mBEEF run on CsHSe (space group R3m), Sb substituting for Se, 1 in 16 (remark: doubtful: it includes the strain energy of another functional's geometry) finished: substitution energy = 2.69 eV
LDA run on triclinic Al3InB2As6 (space group #1), Pb_Al defect (site 2 of 3), site fraction 1/6 (remark: doubtful: it includes the strain energy of another functional's geometry) finished: substitution energy = 2.18 eV
GAM run on cubic sodium lithium rhodium hydride Na2LiRhH6 (space group #225), Pb_Li defect, site fraction 1/4 (remark: doubtful) finished: substitution energy = 3.27 eV
r2SCAN+rVV10 run on trigonal CaPdSn intermetallic (space group #157), Cu_Pd defect (next to 6 Ca and 3 Sn), site fraction 1/9 finished: substitution energy = 1.27 eV
PBEsol run on vacancy-ordered double perovskite Cs2TeBr6 (space group #225), O_Br defect, site fraction 1/24 finished: substitution energy = 0.85 eV
r²SCAN run on cubic CaYPt2 intermetallic (space group #225), Al_Pt defect, site fraction 1/16 (remark: doubtful) finished: substitution energy = 2.10 eV
SG4 run on Si2Se, S_Se defect in a sheet, site fraction 1/16 finished: substitution energy = -0.22 eV
PBEsol+D3 run on chalcopyrite CdGeP2, As_P defect, site fraction 1/16 (remark: doubtful: it includes the strain energy of another functional's geometry) finished: substitution energy = 0.12 eV
r2SCAN+D3(BJ)+SOC run on tetragonal ordered Mg0.5Zn0.5La2 (space group #123), Ca_Mg defect, site fraction 1/4 finished: substitution energy = 0.61 eV
PBEsol run on rhombohedral SnPb4SSe4 (space group #160), Cl_S defect, site fraction 1/4 finished: substitution energy = -0.28 eV
r²SCAN run on In4Ga4P3As5 (space group Pm), Bi substituting for As (site 3 of 5), 1 in 10 finished: substitution energy = 1.31 eV
r²SCAN run on Mg2RuH4 (space group Cmcm), Li substituting for Mg, 1 in 16 finished: substitution energy = 0.98 eV
r2SCAN+D4 run on Th2S2SeH2, Te substituting for Se in a sheet, 1 in 4 finished: substitution energy = 1.07 eV
r2SCAN+SOC run on orthorhombic indium gallium aluminum phosphide In3Ga3Al2P8 (space group #16), B_Al defect, site fraction 1/4 finished: substitution energy = 2.04 eV
HSE06 run on K2NiF4-type TiSr2O4, Gd_Ti defect, site fraction 1/5 (remark: doubtful: it includes the strain energy of another functional's geometry) finished: substitution energy = 4.47 eV
r²SCAN run on LaTiO3 (space group R-3c), Cl substituting for O, 1 in 18 finished: substitution energy = 4.59 eV
PBEsol run on tetragonal Ni4AuAl3 intermetallic (space group #123), Zn_Al defect (site 1 of 3), site fraction 1/12 finished: substitution energy = 0.83 eV
HSE06 run on K2LaYO4 (space group P2/m), Sr substituting for K (site 2 of 2), 1 in 8 (remark: doubtful: it includes the strain energy of another functional's geometry) finished: substitution energy = 0.41 eV
r²SCAN run on cubic ZrHf3CN3 (space group #221), As_N defect, site fraction 1/12 finished: substitution energy = 5.18 eV
PBEsol run on orthorhombic lanthanum copper oxide La2Cu2O5 (space group #55), vanadium incorporated on the La sublattice, site fraction 1/8 (remark: doubtful) finished: substitution energy = 3.16 eV
LDA run on hexagonal Co2Al5 intermetallic (space group #194), Sn_Al defect (next to 10 Al and 3 Co), site fraction 1/20 (remark: doubtful: it includes the strain energy of another functional's geometry) finished: substitution energy = 1.06 eV
r²SCAN run on orthorhombic Sr2Ag3ZnAl4 intermetallic (space group #21), Au_Ag defect (4-fold site), site fraction 1/9 finished: substitution energy = -1.03 eV
HSE06 run on Ag3CuF8 (space group R-3m), Au substituting for Cu, 1 in 4 (remark: doubtful: it includes the strain energy of another functional's geometry) finished: substitution energy = 2.79 eV
r²SCAN run on Ta2GaC MAX phase (space group P63/mmc), O substituting for C, 1 in 8 finished: substitution energy = -0.36 eV
PBEsol run on monoclinic hafnium platinum nickel silicide HfPt2NiSi4 (space group #6), Ag_Pt defect (9-fold site), site fraction 1/8 finished: substitution energy = 1.87 eV
PBEsol run on orthorhombic YCu4Ga intermetallic (space group #65), In_Ga defect, site fraction 1/6 finished: substitution energy = 0.72 eV
HSE06+D3(BJ) run on h-GaTe, Ge_Te defect, site fraction 1/16 (remark: doubtful: it includes the strain energy of another functional's geometry) finished: substitution energy = 1.96 eV
PBEsol run on GaTi2N MAX phase, Al_Ga defect, site fraction 1/8 finished: substitution energy = 0.24 eV
r²SCAN run on monoclinic Ga3InP3Sb (space group #6), Cd_In defect, site fraction 1/4 (remark: doubtful) finished: substitution energy = 0.71 eV
r²SCAN run on hexagonal NbCu2 intermetallic (space group #191), Hf_Nb defect, site fraction 1/12 finished: substitution energy = -0.49 eV
PET-MAD-S 1.6 (machine-learned potential) run on monoclinic ScPdGa4 intermetallic (space group #11), Zn_Ga defect (5-fold site), site fraction 1/16 finished: substitution energy = 0.12 eV
GAM run on orthorhombic BaCa2Au2 intermetallic (space group #36), La_Ba defect, site fraction 1/6 (remark: doubtful: it includes the strain energy of another functional's geometry) finished: substitution energy = 0.44 eV